DFT results

a search for surface states (r2SCAN) run on chalcopyrite CuBSe2 finished: surface band gap (semilocal DFT) = 1.12 eV
a search for surface states (r2SCAN) run on defect chalcopyrite Hg2SnSe4 finished: surface band gap (semilocal DFT) = 0.58 eV
a search for surface states (r2SCAN+rVV10) run on CdZn2Te3 [Cc] (remark: may differ on a face or cut of like energy) finished: surface band gap (semilocal DFT) = 1.56 eV
a search for surface states (r2SCAN) run on orthorhombic LaGaO3 (remark: may differ on a face or cut of like energy) finished: surface band gap (semilocal DFT) = 3.35 eV